r²SCAN+rVV10 predicts that trisilylamine adsorbed on bare Cu(111) (molecular adsorption, coverage 1.14 nm⁻²) has a length of the shortest adsorbate-to-surface Si-Cu bond of 2.36 angstrom, a length of the shortest adsorbate-to-surface N-Cu bond of 2.34 angstrom, a length of the shortest adsorbate-to-surface H-Cu bond of 1.62 angstrom, a largest Si-H bond length change upon adsorption of 0.167 angstrom and a largest Si-N bond length change upon adsorption of 0.039 angstrom.